Calculated properties

At the DFT-r2SCAN level, La2PtGa3 (space group Pmm2) shows a calculated band-gap energy of 0.00 eV.
At the DFT-HSE06 level, RuCrGaO6 (space group P4_2nm, No. 102) shows a calculated band-gap energy of 1.89 eV.
According to DFT-HSE06, MnCsS2 (space group C2/m, No. 12) has a calculated band-gap energy of 1.23 eV.
According to DFT-HSE06, TaCu2KSe4 (space group Ama2, No. 40) has a calculated band-gap energy of 2.49 eV.
According to DFT-HSE06, SnHgRb2Se4 (space group I-42m, No. 121) has a calculated band-gap energy of 2.44 eV.
According to DFT-r2SCAN, La8Ti (space group I4/mmm) has a calculated band-gap energy of 0.00 eV.
According to DFT-r2SCAN, K3H5P4O14 (space group C2/c, No. 15) has a calculated band-gap energy of 6.21 eV.
At the DFT-HSE06 level, DyO2H2Br (space group P2_1/m, No. 11) (remark: 4f levels left out) shows a calculated band-gap energy of 5.20 eV.
At the DFT-HSE06 level, TiUCdO6 (space group P-31c, No. 163) shows a calculated band-gap energy of 3.80 eV.
According to DFT-r2SCAN, Ir4MgCa (space group F-43m, No. 216) has a calculated band-gap energy of 0.00 eV.
At the DFT-HSE06 level, ZrAu2RbCsTe4 (space group P2, No. 3) shows a calculated band-gap energy of 1.82 eV.
According to DFT-r2SCAN, Zn2Au3Ag3 (space group Cmcm, No. 63) has a calculated band-gap energy of 0.00 eV.
At the DFT-HSE06 level, ScLiSi2O6 clinopyroxene (space group P2_1/c, No. 14) shows a calculated band-gap energy of 7.06 eV.
At the r²SCAN+rVV10 level, Sn5Te7 (space group C2/m) shows a calculated band-gap energy of 0.00 eV.
According to DFT-HSE06, Cu4Si (space group Imma, No. 74) has a calculated band-gap energy of 0.00 eV.
According to DFT-HSE06, K2MnGeSe4 (space group I-42m) has a calculated band-gap energy of 2.60 eV.